beta-OsP4 (P-1): theory against experiment

### Band gap
| source | value | notes |
|---|---|---|
| measured | 0.6 eV | h, triclinic, powder, 450 to 500 K, thermal gap, twice the resistivity activation energy, resistivity vs temperature |
| hybrid DFT (HSE06) | 1.99 eV | calculated |
| evGW0 | 1.84 eV | calculated |
| B3LYP | 2.50 eV | calculated |
| DFT-LDA | 1.19 eV | calculated |
| DFT (r2SCAN) | 1.47 eV | calculated |
| DFT (PBEsol) | 1.19 eV | calculated |
| MGGAC | 1.81 eV | calculated |
| SCAN | 1.57 eV | calculated |
| HISS | 2.39 eV | calculated |
| r2SCAN+rVV10 | 1.47 eV | calculated |
| GLLB-SC | 2.06 eV | calculated |
| optB88-vdW | 1.31 eV | calculated |
| TASK | 1.65 eV | calculated |
| WC | 1.20 eV | calculated |

### Density
| source | value | notes |
|---|---|---|
| measured | 6.73 g/cm³ | h (triclinic), 298 K, X-ray density |
| hybrid DFT (HSE06) | 6.75 g/cm³ | calculated |
| DFT (r2SCAN) | 6.66 g/cm³ | calculated |
| r2SCAN+rVV10 | 6.7 g/cm³ | calculated |